Simulation summary

Co3NiSiGe in Pm was studied in DFT (LDA), where its theoretical VBM–CBM gap equals 0.00 eV. Within DFT-PBE, monoclinic Ge3Pt4Si in Pm is found to have an average volume per atom of 16.6 Å³/atom.